Calculated properties

* C5H8F4N2O (C2/c): DD-RSH-CAM calculated band-gap energy 10.05 eV